First-principles data

Formula & Space group & Case & Method & Result \\
\hline
akimotoite (magnesium metasilicate) & - & Au atom occupying a Si lattice site, 1-in-8 replacement & LC-ωPBE & calculated gap between filled and empty levels 7.755 eV; net spin moment of the cell 1 μB; largest spin moment on one atom 0.441 μB \\
In$_5$GaAs$_2$Sb$_4$ & P1 & N atom occupying an As lattice site, 1-in-6 replacement & DFT (PBEsol) & calculated gap between filled and empty levels 0.000 eV \\
Mg$_3$Cd$_3$S$_2$Se$_4$ & P3m1 & As atom occupying a S lattice site (next to 4 Mg), 1-in-8 replacement & HSE06 hybrid DFT & calculated gap between filled and empty levels 0.970 eV; net spin moment of the cell 1 μB; largest spin moment on one atom 0.426 μB \\
CsPbInCl6 & P312 & Sn substituting for In, 25% Sn & GW (G₀W₀@r2SCAN) & calculated gap between filled and empty levels 2.326 eV \\
W4STe7 & P3m1 & neutral Te vacancy (site 3 of 7), 36-atom cell & r2SCAN+rVV10 & calculated gap between filled and empty levels 0.106 eV \\
ordered Cd$_{0.4}$Zn$_{0.6}$Te & R3m & neutral Zn-on-Te antisite defect (site 4 of 5), supercell of 40 atoms & OFR2 & calculated gap between filled and empty levels 0.000 eV \\
AgCuCdSiS$_4$ & I-4 & Sb atom occupying a Cd lattice site, 1-in-4 replacement & HSE06 hybrid DFT & calculated gap between filled and empty levels 0.000 eV \\
HfGeSe & P4/nmm & Cl atom occupying a Se lattice site, 1-in-16 replacement & DFT-LDA & calculated gap between filled and empty levels 0.000 eV \\
SrZnBiF & P4/nmm & S atom occupying a Bi lattice site, 1-in-8 replacement & DFT (PBEsol) & calculated gap between filled and empty levels 0.000 eV \\
InGa$_5$BAs$_7$ & R3m & Be atom occupying a Ga lattice site (site 3 of 5), 20% Be substitution & DFT (PBEsol) & calculated gap between filled and empty levels 0.000 eV \\
In$_2$AlP$_3$ & P2$_1$ & neutral P vacancy (next to 3 Al and 1 In), supercell of 24 atoms & DFT-LDA & calculated gap between filled and empty levels 0.000 eV \\
ordered In$_{0.75}$Al$_{0.25}$Sb & R3m & Cd atom occupying an In lattice site (site 3 of 3), 16.7% Cd substitution & r2SCAN meta-GGA & calculated gap between filled and empty levels 0.000 eV \\
AcCd2BiO6 & R3 & - & HSE06 hybrid DFT & calculated gap between filled and empty levels 2.186 eV \\
stannite copper zinc tin selenide & - & - & r2SCAN meta-GGA & calculated gap between filled and empty levels 0.000 eV \\
zinc metagermanate & Pnma & Fe atom occupying a Zn lattice site, 1-in-8 replacement & HISS & calculated gap between filled and empty levels 2.927 eV; net spin moment of the cell 4 μB; largest spin moment on one atom 3.588 μB \\
Cs$_2$Ge$_3$Te$_5$ & C2/m & Sr atom occupying a Cs lattice site, 1-in-6 replacement & DFT-LDA & calculated gap between filled and empty levels 0.000 eV \\